First-principles data

[DFT-PBEsol] MgTlInZnF6 in No. 216: formation enthalpy = -2.40 eV atom⁻¹
[DFT-PBEsol] Pb3ZnSnTe5 in No. 160: formation enthalpy = -0.29 eV atom⁻¹
[optB88-vdW] W2Mo2Se5Te3 in No. 156: directionally averaged hole effective mass (harmonic mean) = 1.206 m₀
[DFT-r2SCAN] Cu3Zn2Sb in No. 164: D(E) averaged from about 0.2 eV below to about 0.2 eV above EF = 0.306 states/eV per atom, directionally averaged bare plasma frequency = 8.291 eV, intraband plasma energy for polarisation parallel to the basal plane = 7.581 eV, Drude ħω_p (c-axis component) = 9.556 eV, direction-averaged ρλ = 8.213 10⁻¹⁶ Ω m², ρλ figure of merit for basal-plane transport = 9.590 10⁻¹⁶ Ω m²
[DFT-PBEsol] Sr2AuAs in No. 166: me* = 0.20 m₀
[DFT (LDA)] YZrZn6 in No. 187 (remark: doubtful: it includes the strain energy of another functional's geometry): formation enthalpy = -0.30 eV atom⁻¹
[OFR2] Sr2Sc in No. 166 (remark: doubtful: it includes the strain energy of another functional's geometry): formation enthalpy = 0.35 eV atom⁻¹
[DFT-r2SCAN] LuCdPO in No. 166 (remark: without LO-TO splitting): ω_max(Γ) = 499 1/cm
[WC] SrMgZnIn2 in No. 119: atomic volume = 25.2 Å^3/atom
[DFT-PBEsol] Sn2SSe in No. 141, at 2 GPa (remark: without LO-TO splitting): ω_max(Γ) = 176 1/cm
[DFT-HSE06] MgCu2GeTe4 in No. 121, +4.5% biaxial strain in the (001) plane, other dimensions held: calculated direct band gap = 0.738 eV, energy relative to the unstrained structure = 33.75 meV per atom, mean in-plane stress σ∥ (positive = tensile) = 3.780 GPa
[PET-MAD-S 1.6 (machine-learned potential)] Lu2TeS in No. 160: Voigt–Reuss–Hill shear modulus = 51.31 GPa, VRH-averaged elastic modulus E = 127.7 GPa, elastic modulus C11 = 136.1 GPa, elastic modulus C12 = 41.98 GPa, elastic modulus C13 = 62.47 GPa, elastic modulus C33 = 150.2 GPa
[r2SCAN+rVV10] Al4InNAs4 in No. 44: atomic volume = 20.7 Å^3/atom
[PET-OMAD-S (machine-learned potential)] Cu2AlInSe4 in No. 82: atomic volume = 22.7 Å^3/atom
[OFR2] Ga2InSb2 in No. 164: formation enthalpy = 0.01 eV atom⁻¹
[DFT-r2SCAN] ZrGe2O6 in Cm: atomic volume = 10.9 Å^3/atom